DFT results

LiBeP in P4/nmm (+0.75% axial strain in the [001] direction) was studied in LDA (VWN), where its mean electron effective mass equals 0.32 electron masses.